Calculated properties

We ran RPBE//rev-vdW-DF2 on CH3CH2I adsorbed on Ru(0001) precovered with 3.1 Me-amd per nm² (1.59 nm² cell, Me-amd: N,N'-dimethylacetamidinate) (remark: the same calculation in rev-vdW-DF2 missed its lab check on clean surfaces) and found that its E_ads (negative if bound) is 1.46 eV.
When Rh(acac)(CO)2 adsorbed on Rh(211) precovered with 7.9 NH per nm² (1.78 nm² cell, acac: acetylacetonate) is calculated with optB88-vdW//rev-vdW-DF2 (remark: the same calculation in rev-vdW-DF2 missed its lab check on clean surfaces), the E_ads (negative if bound) is -2.06 eV.
We ran r2SCAN+rVV10//rev-vdW-DF2 on MoOCl4 adsorbed on Mo(321) with a precoverage of 7.2 CH3 nm⁻² (1.11 nm² cell) (remark: the same calculation in rev-vdW-DF2 missed its lab check on clean surfaces; the layer rearranges into a higher form than its reference, and a lower one may exist; the search may have missed a lower arrangement of the layer) and found that its E_ads (negative if bound) is -3.81 eV.